Hf2SnPtSe8 (space group P3m1)
functional: EV93
harmonic average of the effective mass of holes over crystal directions: 1.265 m0